DFT results

- single gas-phase pair of neutral S and Os atoms, spin treatment: unrestricted, state: lowest found: scalar-relativistic MP2 (remark: unlike r2SCAN's) twice the total spin projection (2S_z) at 1.1 Å 0.00, twice the total spin projection (2S_z) at 1.8 Å 0.00
- HfO2(-111) (monoclinic, hydroxylated, 2.3 terminal OH nm⁻² + 2.3 bridging OH nm⁻²), S atom (bonded to H and C, and to Hf of the surface; donating an H bond to O) of intact adsorbed MeSH, adsorbate coverage of 0.76 per nm²: HSE06 ΔSCF on r²SCAN+rVV10 geometries (remark: its lab check passed, but had no case like this) S 2p3/2 binding energy (referenced to the vacuum level of the adsorbate-free surface, calibrated to one measured line) 168.48 eV
- gas-phase reaction AlH(CH3)F → Al(CH2)F + H2: r²SCAN-D4//PBE0-D3(BJ) (remark: not checked against measurements; the program warned about an electronic state) ΔH_298K of reaction 302.8 kJ/mol
- gas-phase dissociative electron attachment e⁻ + Rh(allyl)(CO) → Rh(CO)⁻ + allyl: r²SCAN-D4//ωB97X-D3(BJ) (remark: not checked against measurements) thermochemical threshold at 0 K 1.50 eV
- amorphous ternary oxide containing gallium and zinc in a mole ratio of 1 to 2, O atom (neighbours Ga at 1.87 Å (which has 3 O), Zn at 1.94 Å (5 O), Zn at 2.02 Å (4 O), Zn at 2.32 Å (4 O); 2.11 Å from the defect) at an O vacancy holding one H (charge 0; as H on metal; the missing O was bonded to 1 Ga and 2 Zn; nearest metals Zn at 1.4 Å, Zn at 2.0 Å, Ga at 2.6 Å, Ga at 3.2 Å and Zn at 3.5 Å): r2SCAN (remark: not checked against measurements; a learned potential made the glass; this form is never the stable one in HSE06) ¹⁷O a_iso -26.1 MHz, ¹⁷O hyperfine principal value (smallest in magnitude) -12.8 MHz, oxygen-17 principal hyperfine parameter A of intermediate magnitude -13.1 MHz, largest-magnitude principal component of the oxygen-17 hyperfine interaction -52.3 MHz
- Ge(001)-2x1:H, reaction H* + H* → H2(g) (recombinative desorption) at the two atoms of one dimer (Ge-H and Si-H), surface cell area 2.56 nm²: HSE06-D3(BJ)//r²SCAN+rVV10 with a ωB97M-V cluster correction (remark: not checked against measurements; other bonds change too; the surface rearranged as it relaxed) ΔE_rxn (separated products) 1.85 eV, ΔE_rxn (adsorbed products, before desorption) 1.78 eV, E_des (product) 0.07 eV
- wurtzite GaN with Ca on 16.7% of the cation sites and Ge on 16.7% of the cation sites, stress-free, one quasi-random Ga32Ca8Ge8N48 cell: r²SCAN+rVV10 (remark: the same calculation in HSE06 missed its lab check) calculated E_gap (counting any defect levels) 1.3 eV
- gaseous AgCl(N2), name: chloro(dinitrogen)silver: ωB97M-V//ωB97X-D3(BJ) positive-ion energy change on relaxing from the neutral's geometry -0.08 eV
- (101) surface of α-cristobalite SiO2 with 4.9 Q³ silanols/nm², band of the antisymmetric Zr-Cl stretch of Cl bonded to Zr (one mode per cell) at the reacting site after the step Hf-O-H* + ZrCl4 → Hf-O-ZrCl3* + HCl (earlier: HfCl4 binds at O-H and loses Cl as HCl, then H2O replaces the grafted group's Cl with OH, releasing HCl (three times)), 1.6 nm² supercell: r²SCAN+rVV10 (remark: the product may have lower forms) average length of the bonds undergoing the stretching vibration 2.352 Å, longitudinal interatomic force constant (Cartesian IFC) of the bond 13.8 eV/Å²
- free-standing rock-salt (Fm-3m) MgO(110) slab with 10 cation layers, 2×2 supercell, 7 H2O adsorbed on each surface per 50 Å² cell: r²SCAN+rVV10 (remark: not checked against measurements; some molecules are loosely bound and turn easily; sensitive to the arrangement of H; the k-mesh can miss a band edge) electron affinity measured from the bulk E_C to the mean of the two surface vacuum levels 1.38 eV
- gas-phase dissociation In(Me-amd) → In + Me-amd, Me-amd: N,N'-dimethylacetamidinato: r²SCAN-D4//ωB97X-D3(BJ) (remark: not checked against measurements) bond dissociation energy at 0 K 3.12 eV
- β-Si3N4(0001) with 6.0 OH and 6.0 NH per nm², F atom (bonded to N of the surface; accepting an H bond from O) of reacted F2 (split into HF (with H from the slab, with no bond to the surface) and F (on N)), coverage 0.67 per nm²: r²SCAN ΔSCF on r²SCAN+rVV10 geometries (remark: not checked against measurements; the surface is metastable, as it has a lower form; other products may be lower; less sure, as electrons probably drifted into a level that the hole pulls down) F 1s XPS chemical shift referenced to the F-bonded F atom of gas-phase F2 -4.93 eV, core-hole relaxation part of ΔE_B(F 1s) w.r.t. F bound to a neighbouring F in gas-phase F2 -3.60 eV
- In-Ga-Zn oxide (amorphous, 2:1:3 metal atomic ratio), Zn atom (bonded to 4 O; 3.04 Å from the defect) at interstitial H (charge +1; as a hydroxyl; nearest metals In at 2.3 Å, Zn at 2.5 Å, In at 2.6 Å, Zn at 3.0 Å and In at 3.1 Å): LAK on r²SCAN geometries (remark: such values missed their lab check; a learned potential made the glass; the sign means little, as η is near 1) QCC C_Q for Zn-67 22.5 MHz
- reduced-density amorphous InGaZnO4 (ρ = 4.75 g cm⁻³), Zn atom (neighbours O at 1.89, 1.92, 2.00 and 2.05 Å; nearest metal Ga at 2.99 Å), sample 5, generated by quenching, no defect introduced: r²SCAN ΔSCF (remark: not checked against measurements; a learned potential made the glass) Zn 2p core-level shift (CLS) from the mean Zn binding energy in the pristine film -0.20 eV
- NiAs-type NbS (P63/mmc), r2SCAN structure: HSE06 + Boltzmann transport with a constant mean free path (remark: not checked against measurements; the lattice has imaginary phonons at 295 K in one or more functionals) transverse orbital magnetoresistance Δρ/ρ at Bλ = 100 T nm (averaged over three axes) 1.3 %, transverse orbital magnetoresistance Δρ/ρ at Bλ = 1000 T nm (averaged over three axes) 29 %, three-axis-averaged longitudinal orbital magnetoresistance at Bλ = 100 T·nm 0.43 %, three-axis-averaged longitudinal orbital magnetoresistance at Bλ = 1000 T·nm 13 %
- gas-phase dissociative electron attachment e⁻ + B(vinyl)3 → B(vinyl)2⁻ + C2H3: ωB97M-V//ωB97X-D3(BJ) (remark: not checked against measurements) thermochemical threshold at 0 K 4.07 eV
- unsupported (101) nanosheet comprising 5 cationic layers of t-ZrO2 (P42/nmc), hkl for a 3.6 × 3.6 × 5.2 Å cell, adsorbate-free, in-plane cell optimized, areas quoted as cleaved: r²SCAN+rVV10 (remark: this method missed its lab check) (d_1,2 − d_bulk)/d_bulk for cation planes numbered from the surface (mean over both sides of the slab) 1.6 %, (d_2,3 − d_bulk)/d_bulk for cation planes numbered from the surface (mean over both sides of the slab) 3.8 %
- polar orthorhombic HfO2 (space group 29) with cation-site Ni at 3.12% and compensating O vacancies on 1.56% of the O sublattice, mechanically free, single SQS configuration Hf31NiO63, uniform polarization flip, spacer layers turn polar and polar layers turn into spacers: r²SCAN+rVV10 (remark: not checked against measurements; another path to the same state is lower) barrier height for polarization switching 99.0 meV per formula unit
- H at the coincidence interface of Ir(111) with two sheets of graphene, solute coverage of one atom per 0.83 nm², surface unit cells matched 13:16, relative rotation 13.9°, -0.5% and -0.5% strain on graphene: RPBE+D4 (remark: the same calculation in r2SCAN missed its lab check; an idealized interface, with no sites tried inside the graphene) Rice-Wang strengthening energy per solute atom (negative if embrittling) with the solute on the graphene fracture surface 1.94 eV
- B-Ta2O5 (C2/c), Zr on Ta's site, with the pure elements as reservoirs: HSE06 (remark: a hybrid suits this metal reservoir poorly; not checked against measurements) defect formation energy E^f for a mid-gap Fermi level -0.29 eV, ground-state defect charge for E_F − E_V = E_g/2 -1 e, energy of formation for net charge +1 with the electron chemical potential at the VBM 0.17 eV, energy of formation for net charge -1 with the electron chemical potential at the VBM 2.09 eV
- a single Ru adatom on Co(0001): r²SCAN+rVV10 (remark: this method missed its lab check on barriers) surface migration energy by the hopping mechanism, easiest direction 0.066 eV
- Ta((CH3)3CN)(N(CH3)2)3 adsorbed on Si-terminated TaSi2(10-12): RPBE//rev-vdW-DF2 (remark: the same calculation in rev-vdW-DF2 missed its lab check) binding energy to the surface (negative if bound) 0.19 eV, formation energy ΔE_f with respect to solid tantalum and gaseous CH4, NH3 and H2 10.11 eV
- rhombohedral Cu4BaAs2 (R-3m, no. 166), geometry optimized at the r²SCAN level: PBEsol + Boltzmann transport with a constant mean free path (remark: not checked against measurements) transverse orbital magnetoresistance Δρ/ρ at Bλ = 100 T nm (averaged over three axes) 1.6 %, transverse orbital magnetoresistance Δρ/ρ at Bλ = 1000 T nm (averaged over three axes) 44 %, three-axis-averaged longitudinal orbital magnetoresistance at Bλ = 100 T·nm 0.65 %, three-axis-averaged longitudinal orbital magnetoresistance at Bλ = 1000 T·nm 14 %
- AlN, Sb on the Al site, neutral defects, 1 × 10²⁰ cm⁻³, directionally averaged: HSE06 (partly with r²SCAN force constants) + T-matrix and Boltzmann transport (remark: the same calculation in r2SCAN missed its lab check) lattice thermal conductivity at 300 K with defect scattering from the mass difference only 139 W/(m K), phonon thermal conductivity at 300 K with defect-induced force-constant changes but no mass difference 137 W/(m K)
- amorphous ternary oxide containing indium and gallium in a mole ratio of 2 to 1, O atom (neighbours Ga at 2.00 Å (which has 5 O), In at 2.09 Å (5 O), In at 2.16 Å (6 O), In at 2.44 Å (7 O)), sample 2, generated by quenching, no defect introduced: r²SCAN ΔSCF (remark: not checked against measurements; a learned potential made the glass) O 1s core-level shift (CLS) from the mean O binding energy in the pristine film -0.47 eV
- OH-terminated amorphous Al2O3 (7.2 OH nm⁻²), Mo(CO)6 adsorbed on a full inhibitor layer of butylamine (bound by BuNH2 + OH* → C4H10N* + H2O; 3.6 per nm²), less one molecule per cell,, 1.11 nm² surface unit cell: r²SCAN+rVV10 (remark: not checked against measurements; one patch of a glass that a learned potential made; the slab has a lower form) energy change on adsorption of the intact molecule (negative if bound) -0.67 eV
- rock-salt TiN(001) / bcc W(110) junction, bottom layer named first, 12:15 surface-cell coincidence, residual strain ≤ 1.7%, close-packed rows at 8° to those of the preceding crystal: r²SCAN + Landauer transport (remark: this method missed its lab check on sharp joins of pure metals; an idealized interface) AR 1.61 fΩ m², mean electron reflectivity (incidence from the lower TiN) 66.8 %, average reflection probability R for electrons incident from the upper W side 53.7 %, Landauer conductance per unit area 0.3730 ×10¹⁵ S/m²
- the gas-phase reaction MoI3 + SiH4 → MoHI2 + SiH3I: CCSD(T)//PBE0-D3(BJ) (remark: not checked against measurements; the saddle lies below the separated products; oxidative addition wasn't searched) enthalpy of activation at 298 K (one step, relative to separated reactants) 48.2 kJ/mol
- pristine W(110), inhibitor layer of (diethylamino)trimethylsilane (bound by SiMe3(NEt2) → SiC7H18N* + ½ H2), 1.48 nm² surface unit cell: r²SCAN+rVV10 (remark: this method missed its lab check on layers' densities and losses; its electronic state is in doubt) ΔE_rxn per added molecule, 2 → 2.7 nm⁻² 0.30 eV
- magnesium-doped wurtzite ZnO (16.7% of cation sites), film orientation (0001), biaxial strain +1%, one Zn40Mg8O48 SQS, switching path: uniform, via layered hexagonal: r²SCAN+rVV10 (remark: this method missed its lab check; real films switch at far lower fields) intrinsic coercive field for forward switching, from the steepest slope of the energy path 20.9 MV/cm, intrinsic switching field from the maximum slope of the energy path, backward 20.9 MV/cm
- amorphous SiC:H dielectric whose H atomic fraction is 42% (represented by Si40C44H60), one triplet O2 molecule, at the bottleneck found in one amorphous cell, encircled by 9 Si and 9 C atoms, centered 1.55 Å from the closest unperturbed network atom, O and H making the closest contact at 1.79 Å: r²SCAN+rVV10 (remark: not checked against measurements; the glass is a bond-switching model; the search can miss sites where the gas takes an electron or reacts) activation energy for permeation, from the gas phase to the top of the easiest path through the glass 1.55 eV, activation energy for diffusion, from the most stable site to the top of the easiest path through the glass 1.87 eV, zero-point energy correction to the permeation barrier 0.04 eV
- single N-for-O substitution in amorphous-phase Ga2O3, in place of an O atom that had three Ga nearest neighbors at 1.81, 1.87 and 1.92 Å: DD-PBE0 (remark: a learned potential made the glass; not checked against measurements, and a related check on crystals missed; one site in one model) E_c − ε(-1/+1) 2.27 eV, ε(-1/+1) − E_v 2.61 eV